Computed values

According to MACE-MPA-0+D3(BJ) (machine-learned potential), GaBP2 [P3m1, No. 156] has an E_form of -0.14 eV/atom.

According to PBEsol, palladinite (PdO) has a unit-cell parameter a of 3.043 Å, a c of 5.365 Å, a crystal density of 8.181 g cm⁻³ and a mean distance to the closest neighbouring atom of 2.028 Å. Measurements on it find a = 3.035, c = 5.325 Å (tetragonal) and a density of 8.2 g/cm³.

At the PBE level, Ti2CuAl [P4/mmm, No. 123] shows a density of states N(E) averaged over approximately EF ± 0.2 eV of 0.924 states/eV per atom.

At the optB86b-vdW level, HfWAlC [P-6m2] (remark: doubtful: it includes the strain energy of another functional's geometry) shows an E_form of -0.41 eV/atom.

According to PET-OMAD-S (machine-learned potential), β-HgS [F-43m] has an isotropic aggregate VP of 3.174 km/s, a polycrystalline transverse sound velocity of 1.346 km/s and a θD^el of 154.3 K. Experiment gives HgS (cinnabar, P3121) a longitudinal speed of sound of 2.4 km/s and a transverse speed of sound of 1.27 km/s. Experiment gives HgS (phase not stated) a Debye temperature of 152 K (calorimetric, extrapolated to 0 K).

According to PBEsol, Ca4SO3 [Pm-3m, No. 221] has a polycrystalline transverse sound velocity of 4.523 km/s and a θD^el of 589.3 K.

According to r2SCAN, NaTlO2 [R-3m] has an average volume per atom of 13.4 A^3/atom.

At the HSE06@PBE level, NaInSe2 [R-3m, No. 166] (under biaxial strain of +1.2% in the (0001) plane) shows a theoretical E_gap of 1.84 eV.

According to r2SCAN, vacancy-ordered double perovskite Rb2ZrCl6 [Fm-3m, No. 225] (remark: doubtful) has a hole effective mass mh* harmonically averaged over directions of 1.665 mₑ.

At the r2SCAN level, In2AlN3 [P-3m1, No. 164] shows an average volume per atom of 11.2 A^3/atom.

At the PBE level, diamond-cubic Ge [Fd-3m] (at 1 GPa) (remark: doubtful: the gap is so narrow that the bands may be crossed or inverted) shows a theoretical lowest direct bandgap of 0.100 eV.

According to r2SCAN, TiNi2Zr [Fm-3m, No. 225] (with the lattice vectors of TiNi2Al) has a net magnetic moment μ of 0.00 μB/atom.